| Crystal | Symmetry | Functional | Remark | E_form [eV/atom] |
|---|---|---|---|---|
| orthorhombic GdRhGa | Cmcm, orthorhombic | r²SCAN | doubtful: it includes the strain energy of another functional's geometry | -0.85 |
| Ta2WSi3C6 | P3m1 | optB86b-vdW | - | 0.03 |
| monoclinic PtTaNbTe6 | Cm, monoclinic | rev-vdW-DF2 | doubtful: it includes the strain energy of another functional's geometry | -0.28 |
| orthorhombic BaSrRhH5 | Imm2, orthorhombic | r²SCAN | - | -0.64 |
| tetragonal ScZnIn2 | P4/mmm, tetragonal | GGA-PBEsol | - | -0.38 |
| MgLaCo2Sb2 | P-3m1 | r²SCAN | - | -0.45 |
| La2Pt4InSn3 | P-4m2 | MS2 | - | -0.95 |
| GaAl4NAs4 | Imm2 | mBEEF | doubtful: it includes the strain energy of another functional's geometry | -0.58 |
| cubic MnCu3 | Pm-3m, cubic | WC | not the ground state | 0.17 |
| cubic HfZrNiCo | F-43m, cubic | RPA@PBEsol | doubtful: it includes the strain energy of another functional's geometry | -0.32 |
| tetragonal SrLaAu4Sn4 | P4mm, tetragonal | r²SCAN | - | -0.63 |
| rhombohedral In3Ga4P6As | R3m, rhombohedral | PET-OMAD-S (machine-learned potential) | - | -0.28 |